## ordered AgBr$_{0.5}$Cl$_{0.5}$ (Cmmm, no. 65), on the lattice of Na2BrCl
DD-r²SCANH results
calculated electronic band gap: 4.10 eV